amorphous Y₂O₃ network, one H2 molecule, deepest energy well in a single cell, centered 2.28 Å from the closest atom of the undisturbed matrix, with a closest contact of 2.05 Å between H and O by PBE0-D3(BJ) on r²SCAN+rVV10 geometries (remark: not checked against measurements; a learned potential made the glass; for the intact gas, which may also react with the glass) → solution energy (from the free gas, negative if bound) -0.02 eV
ZrSi₂ (Cmcm), manganese diffusing by the vacancy mechanism, on Zr's site, paired with a Zr vacancy, axes c < a < b by PBEsol on r²SCAN geometries (remark: not checked against measurements) → solute-vacancy binding energy (positive if they attract) 0.16 eV
rutile TiO₂ codoped with 1 Sc_Ti and 1 P_Ti per 16 f.u., lowest arrangement found, stress-free, space group Fmmm, the ideal rutile cell's axes a ≤ b by DFT (LDA) (remark: the same calculation in PBEsol on the r2SCAN+rVV10 structure missed its lab check) → optical permittivity along a 6.97, optical permittivity along b 6.97, optical permittivity along c 8.28
InGaZnO₄ (P2/m), defect pair of aluminum on the gallium site and the fluorine interstitial, ordered cations, spin moment of 2 μB in the +1 charge state and 1 μB in the 0 charge state by HISS (remark: the same atoms are lower as another defect; this method missed its lab check) → transition level above valence band (+1/0) 0.92 eV, transition level below conduction band (+1/0) 3.13 eV
carbon substituting for oxygen together with added fluorine near the amorphous SiO₂/amorphous InGaZnO₄ interface, z = 1.7 Å into amorphous InGaZnO₄, with z = 0 at interface 1 by HISS (remark: one site in one model; includes a wider rearrangement of the stack; an unsure charge correction; its depth differs with its charge; not checked against measurements) → binding energy (positive if bound) relative to a free F atom (Fermi level at the VBM of amorphous InGaZnO4) 0.63 eV, binding energy (positive if bound) relative to a free F atom (Fermi level at mid-gap of amorphous InGaZnO4) 2.41 eV
adsorbate-free Pd (111) facet, surface Pd atom (bonded to H and 9 Pd; level with the adsorbate-free surface's top heavy atom; one of 3 alike) beside the adsorbed product of the step SiH4 → SiH3* + H*, adsorbed at a surface density of 0.95 × 10¹⁴ per cm² by r²SCAN on r²SCAN+rVV10 geometries (remark: the product may have lower forms) → Bader charge of Pd (ground state) 0.01 e, Bader charge of Pd (with the core hole, counting its charge) 0.20 e, range of the initial-state Pd 3d5/2 shifts over the like atoms (highest less lowest) 0.09 eV
the gas-phase abstraction RuCl4 + CH3 → RuCl3 + CH3Cl by ωB97M-V//ωB97X-D3(BJ) (remark: this method missed its lab check on activation energies; a ground state's spin is unsure) → activation enthalpy at 298 K (from separated reactants, doublet path) -33.9 kJ/mol
N vacancy near the interface of Si₃N₄ on polar GaN surfaces, interface 1 (Si₃N₄ on Ga-polar GaN(0001)), 3.9 Å into the GaN by DFT-r2SCAN (remark: one site in one model; the same calculation in HSE06 missed its lab check) → transition level above valence band of GaN (+1/0) 2.16 eV
clean (110) surface of rutile-phase SnO₂ following HF adsorption to a coverage of 4.7 molecules/nm², surface area of 1.29 nm² per cell by r²SCAN+rVV10 (remark: sensitive to the slab's thickness) → mean Bader charge before the modification (surface Sn bonded to 1 F of the added atoms) 2.53 e, mean Bader charge after the modification (surface Sn bonded to 1 F of the added atoms) 2.64 e, mean length of the intact back bonds to O before the modification (surface Sn bonded to 1 F of the added atoms) 2.035 Å, mean length of the intact back bonds to O after the modification (surface Sn bonded to 1 F of the added atoms) 2.077 Å
gas-phase dissociative ionization e⁻ + AsMe2(OtBu) → AsMe(OtBu) + CH3⁺ + 2 e⁻ by CCSD(T)//ωB97X-D3(BJ) (remark: not checked against measurements) → thermochemical threshold energy at 0 K 12.50 eV
HF-mediated In–P bond scission in the InP model cluster In(OH)₂(H₂O)-PH₂ in water, 2 additional explicit water molecules, 1 M etchant, pathway in which the metal first binds the incoming group by PBE0-D3(BJ)/SMD//B3LYP-D4 (remark: this method missed its lab check; includes the metal's uptake of water; the metal may hold too few waters) → Gibbs energy of the reactant complex relative to the separated reactants (25 °C) -20.6 kJ/mol, Gibbs energy of the first transition state relative to the separated reactants (H transfer, 25 °C) 57.2 kJ/mol, Gibbs energy of the first intermediate relative to the separated reactants (with the bond whole and no new group other than water on the metal, 25 °C) 32.6 kJ/mol, Gibbs energy of the second transition state relative to the separated reactants (In-F forms and In-O breaks, 25 °C) 59.8 kJ/mol, Gibbs energy of the second intermediate relative to the separated reactants (with the bond whole and a new group other than water on the metal, 25 °C) 19.6 kJ/mol, Gibbs energy of the third transition state relative to the separated reactants (In-P breaks, 25 °C) 26.0 kJ/mol
hydroxylated (-111) surface of monoclinic HfO₂ with 2.3 terminal and 2.3 bridging OH groups per nm², Zr atom (in H2O2Zr; bonded to 2 O, and to 2 O of the surface) of the adsorbed product of the step O-H* + O-Zr(OH)3* → (O)2Zr(OH)2* + H2O (earlier: ZrCl4 binds at O-H and loses Cl as HCl, then H2O replaces the grafted group's Cl with OH, releasing HCl (three times)), adsorbed at a surface density of 0.76 × 10¹⁴ per cm² by PBEsol ΔSCF on r²SCAN+rVV10 geometries (remark: not checked against measurements; the product may have lower forms; less sure for a transition metal in a compound) → core-level Zr 3d5/2 binding-energy shift (relative to Zr bonded to 4 Cl in gaseous ZrCl4) -2.34 eV
alpha-quartz GeO₂ (P3₁21), defect pair of aluminum on the germanium site and silicon on the germanium site, 0 charge state, S = 1/2, symmetry close to C1 by PBEsol on HSE06 geometries (remark: HSE06, which gave the structure, may spread the hole too far) → net spin on all the Al atoms -0.01 electrons, net spin on all the Ge atoms -0.01 electrons, net spin on all the O atoms 1.02 electrons, net spin on all the Si atoms 0.00 electrons
cubic diamond (C), defect pair of a nitrogen substitutional and a tin substitutional, charge 0, spin 1/2, about Cs symmetry, nucleus: C with 4 C at 1.49 to 1.56 Å, 1.49 Å from the atom with the most spin, mean of 2 alike by r²SCAN on HSE06 geometries (remark: in a test radical the isotropic part was over 25% off the all-electron value) → isotropic ¹³C hyperfine coupling a -26.2 MHz, axial ¹³C hyperfine coupling b (A∥ = a + 2b) 1.16 MHz
diamond cubic Si (Fd-3m), defect pair of a gold substitutional and a tellurium substitutional, charge 0, spin 1/2, about Cs symmetry, nucleus: Au with 3 Si at 2.35 to 2.38 Å and 1 Te at 2.75 Å, part of the defect and with the most spin by r²SCAN on HSE06 geometries (remark: transition-metal guests' couplings missed their lab check; the orbital term is left out, and may be large) → isotropic ¹⁹⁷Au hyperfine coupling a -45.4 MHz, axial ¹⁹⁷Au hyperfine coupling b (A∥ = a + 2b) 19.6 MHz
interstitial H near the HfO₂/Ge(001) interface, 0.4 Å into the Ge from interface 2, the lower (001) face of Ge against HfO2, bonded to 1 O at charge +1, bonded to 1 O at charge -1 by TASK (remark: one site in one model; includes a wider rearrangement of the stack; its rebonding leaves an atom further out short of a bond; the H stays a proton, with its electrons on the stack's own atoms; its depth differs with its charge; the same calculation in HSE06 missed its lab check) → effective correlation energy U (charge 0) -3.69 eV